Simulation summary

Crystal; Space group; Functional; Remark; Energy of formation [eV per atom]
Ga7P3As4; R3m, rhombohedral; BLYP; doubtful: it includes the strain energy of another functional's geometry; -0.36
CsTcI6; R-3m, rhombohedral; LDA; -; -0.87
Y6PdIn2; P-62m; PBEsol; -; -0.46
Fe7Ni2; P-31m, trigonal; HSE06; -; -0.05
MgPtNiIn; F-43m, cubic; r²SCAN; -; -0.48
Sc4Ir3RhPt4Zn4; P-43m, cubic; SCAN+rVV10; -; -0.89
K2CoF6; Fm-3m, cubic; r²SCAN; -; -2.48
FeCr2SnO6; R3, rhombohedral; PBEsol; -; -1.66
Cr3Hf2Ta3C8; P2/m, monoclinic; r²SCAN; doubtful; -0.54
AuScSe2; P3m1, trigonal; RPA@r²SCAN; doubtful: it includes the strain energy of another functional's geometry; -1.03
CeMgPO; R-3m; MACE-MPA-0 (machine-learned potential); -; -2.02
Zr2Ti2W3N7; R3m, rhombohedral; PET-OMat-S (machine-learned potential); -; -0.96